Simulation summary

Crystal	Space group	Functional	Result
InMg$_{9}$Si$_{2}$	P4/mmm	PBEsol	elastic constant C33 91.14 GPa; elastic constant C44 26.12 GPa; Poisson's ratio (Hill average) 0.271; longitudinal speed of sound in a polycrystal 5.612 km/s; transverse speed of sound in a polycrystal 3.147 km/s; elastic Debye temperature 384.2 K
Ca2PdSe	R-3m	PBEsol	elastic constant C33 80.20 GPa; elastic constant C44 34.03 GPa; Poisson's ratio (Hill average) 0.285; longitudinal speed of sound in a polycrystal 4.304 km/s; transverse speed of sound in a polycrystal 2.360 km/s; elastic Debye temperature 268.0 K
Hf2TaCN	R3m	PBEsol	elastic constant C33 451.7 GPa; elastic constant C44 144.4 GPa; Drude plasma energy (mean over directions) 3.019 eV; Drude plasma energy (in the basal plane) 2.763 eV; Drude plasma energy (along c) 3.475 eV; resistivity times mean free path, ρλ (mean over directions) 25.64 10⁻¹⁶ Ω m²
CuGa$_{3}$Ni$_{2}$	P$\bar{3}$m1	HSE06	elastic constant C33 255.0 GPa; elastic constant C44 39.51 GPa; Poisson's ratio (Hill average) 0.363; longitudinal speed of sound in a polycrystal 4.925 km/s; transverse speed of sound in a polycrystal 2.282 km/s; elastic Debye temperature 330.4 K
NSY$_{2}$	P6$_{3}$/mmc	PBEsol	elastic constant C33 252.4 GPa; elastic constant C44 98.49 GPa; Poisson's ratio (Hill average) 0.226; longitudinal speed of sound in a polycrystal 6.751 km/s; transverse speed of sound in a polycrystal 4.017 km/s; elastic Debye temperature 511.7 K
AgCu$_{2}$Pd$_{3}$	P$\bar{3}$m1	PBEsol	elastic constant C33 292.9 GPa; elastic constant C44 53.04 GPa; Poisson's ratio (Hill average) 0.338; longitudinal speed of sound in a polycrystal 4.864 km/s; transverse speed of sound in a polycrystal 2.405 km/s; elastic Debye temperature 334.2 K
C$_{2}$TaV$_{2}$	R$\bar{3}$m	PBEsol	elastic constant C33 445.8 GPa; elastic constant C44 105.4 GPa; Poisson's ratio (Hill average) 0.265; longitudinal speed of sound in a polycrystal 6.875 km/s; transverse speed of sound in a polycrystal 3.886 km/s; elastic Debye temperature 580.7 K
InO$_{6}$Sc$_{3}$	R$\bar{3}$	PBEsol	elastic constant C33 248.9 GPa; elastic constant C44 72.05 GPa; Poisson's ratio (Hill average) 0.319; longitudinal speed of sound in a polycrystal 7.535 km/s; transverse speed of sound in a polycrystal 3.882 km/s; elastic Debye temperature 563.0 K
HfMo$_{3}$S$_{6}$Te$_{2}$	P3m1	rVV10	elastic constant C33 56.85 GPa; elastic constant C44 9.86 GPa; Poisson's ratio (Hill average) 0.280
CuGaTa$_{4}$	I422	HSE06	elastic constant C33 390.6 GPa; elastic constant C44 114.8 GPa; Poisson's ratio (Hill average) 0.277; longitudinal speed of sound in a polycrystal 4.954 km/s; transverse speed of sound in a polycrystal 2.750 km/s; elastic Debye temperature 359.0 K
AlGa$_{4}$Ni$_{6}$Si	I4/mmm	PBEsol	elastic constant C33 204.8 GPa; elastic constant C44 95.14 GPa; Poisson's ratio (Hill average) 0.365; longitudinal speed of sound in a polycrystal 5.569 km/s; transverse speed of sound in a polycrystal 2.566 km/s; elastic Debye temperature 379.9 K
YZn2Al2	I4/mmm	r²SCAN	elastic constant C33 139.7 GPa; elastic constant C44 66.08 GPa; Poisson's ratio (Hill average) 0.241; longitudinal speed of sound in a polycrystal 5.716 km/s; transverse speed of sound in a polycrystal 3.340 km/s; elastic Debye temperature 419.7 K